cobalt aluminide (CoAl) (space group Pm$\bar{3}$m, #221), strained along the (100) plane normal, no lateral cell relaxation / r²SCAN (remark: run without spin, though a magnetic state lies lower at the highest stress; past the first instability in r2SCAN) / bond length d of the most stretched Co–Co pair at a tensile strain of 66% 4.681 Å / bond length d of the most stretched Co–Co pair at a tensile strain of 69% 4.765 Å